According to PBEsol, a sheet of Sn2GeMgO4 (+1.6% uniaxial strain along a shortest lattice vector) (remark: doubtful) has a mean electron mass of 1.83 m_e.
According to optB88-vdW, YScGaN3 (C2/m) (on the lattice of YScAlN3) has a mean electron mass of 0.35 m_e.
According to PBEsol+D3(BJ), α-SnCN$_2$H$_5$I$_3$ (Amm2) (+3% [010] uniaxial strain, lateral dimensions fixed) has a mean electron mass of 0.21 m_e.
At the LDA level, ordered Ge$_{0.25}$Si$_{0.75}$O$_2$ (C2/m) (+2% [001] uniaxial strain) shows a mean electron mass of 0.48 m_e.
At the r²SCAN level, Ba$_2$O$_6$PbZr (Fm-3m) ((111) in-plane biaxial strain of +1.5%, no out-of-plane cell relaxation) shows a mean electron mass of 0.37 m_e.
At the PBEsol level, Li$_8$O$_6$Pb (R-3) (biaxial ε$_∥$ = -1%, (11-20) plane) shows a mean electron mass of 0.68 m_e.
At the PBE level, ordered Ge$_{1.5}$Si$_{1.5}$N$_4$ (R3) (biaxial ε$_∥$ = -1.2%, (10-10) plane) shows a mean electron mass of 0.36 m_e.
According to PBE+D3(BJ), BeCd$_4$Te$_8$Zn$_3$ (Pm) has a mean electron mass of 0.11 m_e.
At the PBEsol level, Ba$_2$NbNdO$_6$ (C2/m) (remark: doubtful) shows a mean electron mass of 4.52 m_e.
At the PBE level, GaN$_4$Sc$_2$Y (P4/mmm) (biaxial ε$_∥$ = -0.75%, (001) plane) (remark: doubtful: the gap is so narrow that the bands may be inverted) shows a mean electron mass of 0.21 m_e.
At the r²SCAN level, AlGa$_2$Sb$_3$ (P3m1) shows a mean electron mass of 0.12 m_e.
According to rSCAN, LaNbO$_4$ (P-4m2) (remark: doubtful) has a mean electron mass of 0.71 m_e.
According to PBEsol, ordered GaP$_{0.5}$As$_{0.5}$ (Pmn2$_1$) ((001) in-plane biaxial strain of +2%, no out-of-plane cell relaxation) has a mean electron mass of 0.05 m_e.
According to PBEsol, O$_2$Ti (Fm-3m) (same cell size and shape as ZrO$_2$) has a mean electron mass of 0.88 m_e. In the lab, unstrained O2Ti (anatase, I41/amd) shows an electron mass of 1 m_e (smallest effective mass, slightly oxygen-deficient).
According to revPBE, LaScSi2O7 (C2) (on the lattice of LaLuSi2O7) has a mean electron mass of 2.91 m_e.
According to r²SCAN, HgS$_3$TeZn$_3$ (Cm) has a mean electron mass of 0.13 m_e.